- HI on (111)-oriented iridium with a preadsorbed MeCp density of 1.9 × 10¹⁴ cm⁻², 1.61 nm² of surface per periodic cell: rev-vdW-DF2 d(I_ads–Ir_surf), shortest 2.70 Å, d(I–H) in the adsorbate 1.68 Å
- atomic I adsorbed on Si-terminated IrSi(011) (axes b < a < c) precovered with 8.9 I per nm², 1.57 nm² cell: rev-vdW-DF2 (remark: the layer rearranges into a higher form than its reference, and a lower one may exist) d(I_ads–Ir_surf), shortest 2.67 Å